Computed values

| formula | symmetry | method | remark | mixing enthalpy with respect to I222 SrAu$_2$SnS$_4$ and I222 SrAg$_2$SnS$_4$ [meV atom⁻¹] |
|---|---|---|---|---|
| SrAgAuSnS4 | C2 | LDA | doubtful: it includes the strain energy of another functional's geometry | 2.223 |